## IrB (P63/mmc, #194)
AM05 results
DOS within ~0.2 eV of E_F: 0.148 states/eV per atom